Calculated properties

When gaseous SO3 (name: sulfur trioxide) is calculated with B2GP-PLYP-D3(BJ)//ωB97X-D3(BJ) (remark: this method's vertical and adiabatic electronic energies are in an impossible order, so at least one is poor), the vertical ionization energy is 12.80 eV. We ran ωB97M-V/C-PCM//B3LYP-D4 on aqueous H3O⁺-assisted acid hydrolysis of the Si-H bond in the Si model cluster SiH2(SiH3)-H (explicit solvation by 3 extra waters, 1 molar etchant, direct channel, not via an adduct) (remark: this method missed its lab check; probably too high, as the hydronium must stay beside the bond) and found that its G(reactant complex) − G(separated reactants) at 25 °C is 40.6 kJ mol⁻¹ and its ΔG(separated reactants → TS) at 25 °C for Si–H rupture accompanied by Si–O formation and 2 H transfers is 132.8 kJ mol⁻¹. We ran PBEsol on the band of the antisymmetric Hf-O stretch of O bonded to three Hf (mixed with the antisymmetric Hf-O stretch of O bonded to two Hf; skeletal bend at Hf bonded to seven O; one mode per cell) at the reacting site after the step HfCl3* → HfCl2* + Cl* (earlier: HfCl4 dissociates at its bond to Cl) on bare monoclinic HfO2 (-111) slab (cell area 1.3 nm²) (remark: such values missed their lab check in r2SCAN+rVV10; the product may have lower forms; less sure, as it couples to atoms that were held) and found that its vibrational frequency in the harmonic approximation is 627 cm-1. When P incorporated on the Si sublattice next to a Hf monovacancy (P_Si–V_Hf) in zircon-type hafnium silicate (charge 0, spin 1/2, about C1 symmetry, nucleus: Hf with 8 O at 2.10 to 2.27 Å, 4.55 Å from the atom with the most spin) is calculated with PBEsol on HSE06 geometries (remark: this charge is never the stable one), the site spin magnetisation (Voronoi-cell integration) is -0.001 electrons. When nitrogen substituting for oxygen near the interface of amorphous Al2O3 on amorphous InGa3Zn2O8 (1.8 Å from interface 1 in a-Al2O3, coordinated by 2 Al and 1 Ga) is calculated with HISS (remark: one site in one model; the same calculation in HSE06 missed its lab check), the Et − Ev (+1/0), a-InGa3Zn2O8 is 2.34 eV and the Et − Ev (0/-1), a-InGa3Zn2O8 is 3.21 eV. We ran HSE06 on Li incorporated on the Ga sublattice next to Sc incorporated on the Ga sublattice (Li_Ga–Sc_Ga) in hexagonal gallium nitride (charge 0, spin 1, about Cs symmetry, nucleus: Li with 4 N at 1.93 to 2.22 Å, part of the defect, 2.22 Å from the atom with the most spin) and found that its isotropic hyperfine constant a(⁷Li) is -4.39 MHz, its axial component b of the ⁷Li hyperfine tensor (A∥ = A_iso + 2b) is -1.59 MHz, its e²qQ/h for ⁷Li is 0.36 MHz, its electric field gradient asymmetry parameter is 0.50, its site spin magnetisation (Voronoi-cell integration) is 0.062 electrons and its net s-electron spin within the atom's projector augmented-wave sphere is -0.001 electrons. We ran HSE06 on Hf on Zr's site next to interstitial O in monoclinic ZrO2 (P21/c) (charge +1, spin 1/2, about C1 symmetry, nucleus: O with 1 O at 1.37 Å, 2 Zr at 2.19 to 2.58 Å and 1 Hf at 2.81 Å, part of the defect and with the most spin) (remark: this charge is never the stable one; the sign means little, as η is near 1) and found that its e²qQ/h for ¹⁷O is 14.6 MHz and its electric field gradient asymmetry parameter is 0.93. When Be at a substitutional site next to Be at a substitutional site (Be_C–Be_C) in C (carbon) (Fd-3m, cubic) (charge 0, spin 1, about C3v symmetry, nucleus: C with 4 C at 1.51 to 1.55 Å, 1.51 Å from the atom with the most spin, mean of 3 alike) is calculated with r2SCAN on HSE06 geometries (remark: in a test radical the isotropic part was over 25% off the all-electron value), the carbon-13 contact hyperfine coupling is -5.28 MHz and the axial component b of the carbon-13 hyperfine tensor (A∥ = a + 2b) is 0.71 MHz. We ran r²SCAN on Ca incorporated on the Y sublattice next to Si incorporated on the Y sublattice (Ca_Y–Si_Y) in cubic yttrium oxide (Ia-3, cubic) (charge +1, C1 symmetry, atom: the defect's Si, with 4 O as neighbours) and found that its on-site force constant along the stiffest axis (all other atoms fixed) is 37.1 eV/Å², its middle eigenvalue of the on-site force-constant matrix with all other atoms held fixed is 34.0 eV/Å² and its minimum principal value of the onsite force-constant tensor Φii (all other atoms clamped) is 31.6 eV/Å². We ran harmonic transition-state theory on RPBE//rev-vdW-DF2 on the reaction Ru(CH3)Cp(CO)2* → Ru(CH3)(CO)2* + (Cp)* on Ru(0001) precovered with 7.5 CO per nm² (surface cell area 1.59 nm²) (remark: the barrier may be too high, as the path starts above the reactants' lowest state; the path may rise further; only an estimate, as no saddle converged; may be too fast, as any rise to the separated fragments isn't counted; the reactant is unbound in this method, so this means little) and found that its log10(k1/s⁻¹), forward step, T = 200 °C is -5.9, its log10(k1/s⁻¹), forward step, T = 300 °C is -2.6 and its log10(k1/s⁻¹), forward step, T = 400 °C is -0.3. When the reaction Ir(EtCp)(chd)* → Ir(cyclo[C(CHCH3)CHCHCHCH])(chd)* + H* on Ir(211) precovered with 7.7 CO per nm² (1.82 nm² cell, chd: 1,3-cyclohexadiene) is calculated with optB88-vdW//rev-vdW-DF2 (remark: the same calculation in rev-vdW-DF2 missed its lab check on clean surfaces' barriers; the barrier may be far too high, as the path may not begin at the reactant's lowest pose), the energy of the activated complex relative to the reactant in the gas phase is -0.69 eV. We ran HSE06 on r2SCAN geometries on an O atom (bonded to 1 In and 3 Zn at 1.93 to 2.29 Å) (the lower in coupling of 2 such) in a-In-Zn-O (cation ratio In:Zn = 1:5) (defect-free, melt-quenched sample 3) (remark: such values missed their lab check; a learned potential made the glass; the sign means little, as η is near 1) and found that its C_Q(¹⁷O) is 2.30 MHz. We ran BEEF-vdW on rev-vdW-DF2 geometries on an ordered monolayer of the carboxylic acid C12H24O2 (R-COOH → RCOO* + ½ H2, R = undecyl) on bare W(110) substrate (remark: not checked against measurements; a small difference, which magnifies errors; at one density or more, a carboxylate has bent over, and binds through its carbon too) and found that its energy change per molecule added on taking the packing density from 3.54 to 4.04 per nm² (negative if energy is released) is -2.2 eV and its energy change per molecule added on taking the packing density from 4.04 to 4.72 per nm² (negative if energy is released) is -1.9 eV. We ran PBEsol ΔSCF on r2SCAN+rVV10 geometries on a Cl atom (bonded to Al, and to Cu of the surface; Cl-Al 2.17 Å, Cl-surface Cu 2.56 Å; one of 2 alike) of intact adsorbed Al2Cl6 on adsorbate-free Cu(111) (adsorbed at a surface density of 1.14 × 10¹⁴ per cm²) (remark: not checked against measurements; partly dissociated, with a bond stretched by over 18%; at best metastable, as a reacted form is lower) and found that its ΔBE(Cl 2p3/2) vs. Cl bonded to Al in Al2Cl6(g) (adsorbate-free surface work function Φ added) is -2.06 eV. We ran r2SCAN+rVV10 on the reaction Si-C + H2 → Si-H + H-C of one molecule with one Si-C bond in hydrogenated amorphous silicon carbonitride (a-SiCN:H, 21 at.% H, Si46N32C26H28 cell) (pre-reactive complex, one typical scissile bond (1.91 Å), attack at Si bearing 2 N and 2 C, leaving-group C attached to 1 H and 3 Si at 97°, 112° and 127° to the scissile bond) (remark: the glass is a bond-switching model) and found that its Si–C distance (attacked atom to leaving atom) is 1.91 angstrom, its distance between the attacked Si and the attacking H of the molecule is 4.17 angstrom, its d(H_attacking–H_transferred) is 0.75 angstrom and its C···H distance (leaving atom to transferred atom) is 5.08 angstrom. We ran RPBE//rev-vdW-DF2 on the reaction CHCHCHCHC* → CHCHCH* + CHC* on Si-terminated Mo5Si3(110) and found that its activation barrier relative to the adsorbed reactant is 1.27 eV. When a Ga atom (bonded to 4 O at 1.81 to 1.88 Å) in a-In-Ga-O (cation ratio In:Ga = 1:1) (defect-free, melt-quenched sample 5) is calculated with r²SCAN (remark: such values missed their lab check; a learned potential made the glass; the sign means little, as η is near 1), the ⁷¹Ga quadrupolar coupling constant C_Q is 13.6 MHz and the quadrupolar asymmetry parameter ηQ is 0.97. We ran r2SCAN ΔSCF on an O atom (bonded to 1 Hf at 2.04 Å and 2 Zr at 2.15 to 2.16 Å; 3.3 Å from the defect's centre; 3.6 Å into the orthorhombic Hf0.5Zr0.5O2 from the electrode's outer plane that the polarization points towards) at an O vacancy (2.0 Å into the orthorhombic Hf0.5Zr0.5O2 from the electrode's outer plane that the polarization points towards) in a stack of o-phase Hf0.5Zr0.5O2 with W(001) top and bottom electrodes (remark: atoms' shifts narrowly missed their lab check; one small model of the interface) and found that its O 1s binding energy shift with respect to the same atom without the defect is -0.43 eV. When Al incorporated on the Zr sublattice next to the H interstitial (Al_Zr–H_i) in HfZrO4 (HZO) (Pc, monoclinic) (total magnetic moment 1 μB for q = -1 and 0 μB for q = -2, metastable configuration at q = -1) is calculated with HSE06 + one-dimensional multiphonon theory (remark: one charge is never the lowest (negative U); such values missed their lab check badly, and real capture can be far faster), the direct multiphonon-emission cross section for conduction-band electron capture at 300 K, q = -1 is 5.2e-17 cm², the direct multiphonon-emission cross section for conduction-band electron capture at 150 K, q = -1 is 7.4e-18 cm², the direct multiphonon-emission cross section for conduction-band electron capture at 450 K, q = -1 is 1.3e-16 cm², the Cn (300 K, direct multiphonon capture, defect charge q = -1 before capture) is 4.5e-10 cm³/s and the local Arrhenius activation energy of the electron-capture cross-section σn at about 300 K, trap charge -1 before capture is 0.07 eV. We ran HSE06 on Be incorporated on the B sublattice next to a N-on-B antisite defect (Be_B–N_B) in h-boron nitride (at the measured lattice, charge 0, spin 1/2, about Cs symmetry, nucleus: B with 3 N at 1.43 to 1.46 Å, 2.48 Å from the atom with the most spin) (remark: in a test radical the isotropic part was over 25% off the all-electron value) and found that its smallest-magnitude principal value of the ¹¹B hyperfine tensor is -1.61 MHz, its middle ¹¹B hyperfine tensor eigenvalue (ordered by magnitude) is -2.94 MHz, its ¹¹B hyperfine tensor eigenvalue of largest magnitude is -7.28 MHz and its core-polarization correction to the ¹¹B Fermi-contact hyperfine coupling is -2.16 MHz. When a Zn atom (with a share of the trapped electrons; neighbours O at 1.94 and 2.19 Å; nearest metal Zn at 2.51 Å; 3.98 Å from the defect) at interstitial H (charge -1; as a hydroxyl; nearest metals Zn at 2.3 Å, Zn at 2.5 Å, Zn at 2.8 Å, Zn at 3.0 Å and Zn at 3.4 Å) in a-Ga-Zn-O (cation ratio Ga:Zn = 1:5) is calculated with LAK ΔSCF on r2SCAN geometries (remark: not checked against measurements; a learned potential made the glass; metals trap two of the electrons, and in HSE06 such forms are almost never as stable as charge +1; includes a lasting rearrangement of the glass; without the cell's charged background, about 0.2 eV higher per unit of positive charge), the ΔBE(Zn 2p) relative to the Zn mean in the defect-free film is 0.24 eV. When gaseous InH(NEtMe) (name: (ethylmethylamido)hydridoindium) is calculated with binary-encounter-Bethe (BEB) theory on Hartree-Fock orbitals with an ωB97M-V threshold (remark: this method missed its lab check), the total electron ionization (EI) cross-section maximum is 15.0 Å². We ran DD-RSH-CAM on K incorporated on the Bi sublattice (K_Bi) in α-bismuth telluride (remark: a further charge may be stable; this method missed its lab check) and found that its highest stable defect charge state is 0.00 e and its minimum stable charge q_min is -2 e. When the adsorbed product of the step N2H4 → NHNH2* + H* (N2H4 dissociates at a bond to H) on adsorbate-free Ti(0001) (adsorbed at a surface density of 0.84 × 10¹⁴ per cm²) is calculated with r2SCAN on r2SCAN+rVV10 geometries (remark: the product may have lower forms), the Φ_(surface+adsorbate) is 3.81 eV. We ran PBEsol (partly with r2SCAN force constants) + T-matrix and Boltzmann transport on C incorporated on the Al sublattice (C_Al) in B3 aluminum antimonide (q = -1, n_def = 1 × 10²⁰ cm⁻³, no scattering by free carriers) (remark: the same calculation in r2SCAN missed its lab check on dopants that give free carriers; the defect's scattering is probably a little low; from a small supercell, whose images affect the defect strongly) and found that its mean phonon-defect scattering rate at 0.5 THz (force-constant perturbation only) is 0.11 ns⁻¹, its mean phonon-defect scattering rate at 1 THz (force-constant perturbation only) is 2.5 ns⁻¹, its mean phonon-defect scattering rate at 1.5 THz (force-constant perturbation only) is 22 ns⁻¹, its mean phonon-defect scattering rate at 2 THz (force-constant perturbation only) is 38 ns⁻¹ and its mean phonon-defect scattering rate at 3 THz (force-constant perturbation only) is 8.2 ns⁻¹. When an O atom (neighbours Zn at 1.98 Å (which has 4 O), Ga at 2.04 Å (5 O), In at 2.12 Å (5 O), In at 2.25 Å (6 O); 5.03 Å from the defect) at an O vacancy holding one H (charge 0; as H on metal; the missing O was bonded to 1 In and 2 Ga; nearest metals Ga at 1.7 Å, In at 2.2 Å, Ga at 2.4 Å, Ga at 3.4 Å and Ga at 3.8 Å) in amorphous In-Ga-Zn-O (In:Ga:Zn = 2:3:1) is calculated with LAK on r2SCAN geometries (remark: a learned potential made the glass; this form is never the stable one in HSE06), the s-channel spin population in the atom's projector augmented-wave sphere is 0.008 electrons and the on-site p spin magnetisation within the PAW radius is 0.072 electrons. We ran PBE0-D3(BJ) on r2SCAN+rVV10 geometries on one Ar atom in amorphous Hf2Si2O5N2 network (energetically preferred site in one glass model, centered 2.4 Å from the nearest atom of the unperturbed network, closest approach Ar–O at 2.75 Å) (remark: not checked against measurements; a learned potential made the glass; the energy may include a settling of the glass) and found that its energy of solution from the gas phase (negative if energetically favourable) is 0.39 eV. When C on Si's site near the interface of Al2O3 on 4H-SiC(0001) (0.6 Å into the 4H-SiC from interface 2, the C face, (000-1), of 4H-SiC against Al2O3, at a site bonded to 4 C) is calculated with HSE06 (remark: one site in one model; includes a wider rearrangement of the stack; this method missed its lab check), the vertical charge transition level (charge +2 to +1) above the valence-band maximum of 4H-SiC is 2.28 eV, the relaxation energy after the vertical transition from charge +2 to +1 is 0.72 eV, the vertical charge transition level (charge +1 to +2) above the valence-band maximum of 4H-SiC is 0.51 eV, the relaxation energy after the vertical transition from charge +1 to +2 is 1.04 eV and the mass-weighted structural difference between the equilibrium geometries in charge states +2 and +1 is 1.9 amu^½ Å. We ran rev-vdW-DF2 on the reaction Al(CH3CH(CH2)CH3)3* → Al(CH3CH(CH2)CH3)2* + CH3CH(CH2)CH3* on Al-terminated θ-CuAl2(001) precovered with 1.6 hfac per nm² (1.83 nm² cell, hfac: hexafluoroacetylacetonate) (remark: this method missed its lab check on clean surfaces' barriers; the surface itself rearranges; it may split as it lands; the barrier may be far too high, as the top wasn't joined to the reactant; no saddle, as the path falls straight to the products) and found that its forward barrier on the proposed reaction coordinate, measured from the adsorbed reactant is 0.33 eV. We ran LAK on r2SCAN geometries on an O atom (bonded to 3 Ga; 3.22 Å from the defect) at interstitial H (charge -1; as a hydroxyl; nearest metals Ga at 2.4 Å, Ga at 2.5 Å, Ga at 2.6 Å, Ga at 2.6 Å and Ga at 2.9 Å) in amorphous form of Ga2O3 (remark: such values missed their lab check; a learned potential made the glass; metals trap two of the electrons; includes a lasting rearrangement of the glass) and found that its C_Q(¹⁷O) is 5.12 MHz. When an O vacancy with added H near the interface of Al2O3 on In0.5Ga0.5As(110) (0.3 Å into the amorphous Al2O3 from interface 1, the upper (110) face of In0.5Ga0.5As against Al2O3) is calculated with r²SCAN (remark: one site in one model; the passivant doesn't stay bonded at the defect; its depth differs with its charge; this method missed its lab check), the O–H separation at charge state +1 is 0.973 angstrom, the harmonic O-H stretch wavenumber, charge state +1 is 3559 cm-1, the O-H stretch wavenumber with anharmonic correction, charge +1 is 3320 cm-1, the harmonic vibrational frequency of the O-D stretch, charge +1 is 2591 cm-1 and the O-D local vibrational mode (LVM) frequency with anharmonic correction, charge state +1 is 2465 cm-1. We ran rev-vdW-DF2 on Ge in place of one Ti atom in the top plane of the Si/Ti-terminated C54-TiSi2(131) surface (axes a < b < c) and found that its Ge height above the topmost atoms of the clean surface is -0.06 angstrom, its Ge displacement from the ideal lattice site is 0.08 angstrom, its nearest-neighbor Ge–Si distance is 2.65 angstrom, its nearest-neighbor Ge–Ti distance is 3.10 angstrom, its q_Bader(Ge) is -0.09 e and its max. host atom displacement is 0.25 angstrom.